Q: What does LDA give for Ruddlesden-Popper Sr2TiO4 with 2 La_Sr + 2 Sc_Ti in a supercell of 4 formula units (lowest arrangement found, stress-free, space group Pc, the ideal Ruddlesden-Popper cell's axes a ≤ b) (remark: the same calculation in PBEsol on the r2SCAN+rVV10 structure missed its lab check)?
A: The optical dielectric constant along the a axis is 4.75, the high-frequency relative permittivity ε∞ in the b direction is 4.75 and the electronic (ion-clamped) permittivity along c is 4.67.

Q: What does r2SCAN+rVV10 give for the reaction Si4H10(g) → Si2H5* + Si2H5* (dissociative adsorption) at the two atoms of one dimer (bare Ge and bare Ge) on otherwise H-terminated Ge(001)-(2×1) (surface cell area 2.56 nm²)?
A: The ZPE correction to the activation barrier, relative to the adsorbed state is 0.01 eV, the ZPE correction to the transition state energy, referenced to the separated reactants is 0.02 eV, the zero-point energy correction to the adsorption energy before reaction is 0.01 eV and the ZPE correction to the reaction energy, separated reactants → product is 0.05 eV.